According to RPBE, Mo2VN3 [P-3m1] (at 1.5 GPa) has a density of states within about 0.2 eV of the Fermi level of 0.743 states/eV per atom. At the DFT-LDA level, CsCaH3 [Pm-3m] (+2% biaxial strain in the (111) plane, other dimensions held) shows a mean distance to the nearest neighbour of 2.448 Å, a shortest distance from H to its first shell of neighbours of 2.264 Å and a longest distance from H to its first shell of neighbours of 2.264 Å. At the r2SCAN meta-GGA level, Na2SrSiS4 [I-42m] shows a hole mass (harmonic mean over directions) of 1.254 m_e. According to r2SCAN meta-GGA, AgPb [Pm-3m] has an elastic constant C44 of 11.00 GPa and a Poisson's ratio (Hill average) of 0.451. At the r2SCAN meta-GGA level, Y2InGaO6 [P-6m2] shows a mean electron effective mass of 0.40 m_e. According to optB88-vdW, HfTiS4 [P-3m1] (-1% biaxial strain in the (0001) plane) has a volume of 20.6 Å³/atom. At the DFT (PBE) level, Ti4InAlC2 [P-6m2] shows a formation energy of -0.74 eV/atom. At the r2SCAN meta-GGA level, InAlSb2 [P3m1] (+1% uniaxial strain along [11-20]) shows a hole mass (harmonic mean over directions) of 0.139 m_e, an energy relative to the unstrained cell of 0.720 meV/atom and a uniaxial stress, positive in tension of 0.709 GPa. At the Stillinger-Weber (force field) level, CdHgTe2 [P-4m2] (+2% uniaxial strain along [100], other dimensions held) shows a lowest optical phonon at the zone centre (negative if imaginary) of 63.24 cm⁻¹. According to AM05, ScP2S4I [P4/mmm] has a density of states within about 0.2 eV of the Fermi level of 0.282 states/eV per atom. According to PET-OMat-S+D3(BJ) (machine-learned potential), Ru4Ge3Si [R3] has a shear modulus (Hill average) of 83.97 GPa, a Young's modulus (Hill average) of 219.7 GPa, an elastic constant C11 of 322.2 GPa, an elastic constant C12 of 135.4 GPa, an elastic constant C13 of 113.9 GPa and an elastic constant C33 of 349.2 GPa. At the EAM (force field) level, WRe [Cmmm] shows a volume of 14.8 Å³/atom.